tetragonal ordered Ga0.8Al0.2N (space group #119) was studied in DFT (r2SCAN), where its formation enthalpy equals -0.8 eV per atom. InNiCu2Sn8 (space group I4/mmm) was studied in DFT (r2SCAN), where its formation enthalpy equals 0.1 eV per atom. cubic ZrRuRhGa (space group #216) was studied in DFT (r2SCAN), where its formation enthalpy equals -0.8 eV per atom. Within MACE-MPA-0 (machine-learned potential), orthorhombic Ca2CuNiIn4 (space group #38) is found to have a formation enthalpy of -0.4 eV per atom. CaSiAs2 (space group I-42d) was studied in DFT (r2SCAN), where its formation enthalpy equals -0.7 eV per atom. Within MACE-MPA-0 (machine-learned potential), cubic Ba3SiO5 (space group #215) is found to have a formation enthalpy of -2.9 eV per atom. monoclinic SnHf2SiO8 (space group #12) was studied in DFT-LDA (remark: doubtful: it includes the strain energy of another functional's geometry), where its formation enthalpy equals -3.2 eV per atom. Within DFT-LDA, tetragonal TaCo2Al (space group #123) is found to have a formation enthalpy of -0.5 eV per atom. Within hybrid DFT (HSE06), rhombohedral ordered Ga0.5Al0.5As (space group #166) is found to have a formation enthalpy of -0.1 eV per atom. Within DFT (r2SCAN), monoclinic PbB2SeS3 (space group #5) is found to have a formation enthalpy of -0.5 eV per atom. Within DFT (PBEsol), tetragonal TaV2C3 (space group #129) is found to have a formation enthalpy of -0.5 eV per atom. Within hybrid DFT (HSE06), LiScIrAs (space group F-43m) (remark: doubtful: it includes the strain energy of another functional's geometry) is found to have a formation enthalpy of -0.9 eV per atom. Within DFT (r2SCAN), tetragonal KCdI2Br (space group #123) is found to have a formation enthalpy of -1.3 eV per atom. Within hybrid DFT (HSE06), MoPt2Au2 (space group P-3m1) is found to have a formation enthalpy of -0.1 eV per atom. Within MACE-MPA-0 (machine-learned potential), monoclinic Sr2ScSbO6 (space group #12) is found to have a formation enthalpy of -2.9 eV per atom. tetragonal Ta2NbRh (space group #123) was studied in PET-OMat-S (machine-learned potential), where its formation enthalpy equals -0.3 eV per atom. Within TM, orthorhombic Nb2PtAl3 (space group #65) is found to have a formation enthalpy of -0.6 eV per atom. Sr2SnPbBr8 (space group C2/m) was studied in MS1 (remark: doubtful: it includes the strain energy of another functional's geometry), where its formation enthalpy equals -1.6 eV per atom. triclinic LuScBiTe (space group #1) was studied in hybrid DFT (HSE06), where its formation enthalpy equals -1.1 eV per atom. Within r2SCAN+SOC, Ga3AlAsSb3 (space group P3m1) is found to have a formation enthalpy of -0.3 eV per atom. Within DFT (r2SCAN), tetragonal ScTi2PtN (space group #140) is found to have a formation enthalpy of -1.5 eV per atom. LaCo2Al2B (space group P4/mmm) was studied in AM05 (remark: doubtful: it includes the strain energy of another functional's geometry), where its formation enthalpy equals -0.4 eV per atom. Within hybrid DFT (HSE06), double perovskite Sr2AlNbO6 is found to have a formation enthalpy of -3.1 eV per atom. Within DFT (r2SCAN), monoclinic In4Al2NSb3As2 (space group #6) is found to have a formation enthalpy of -0.2 eV per atom.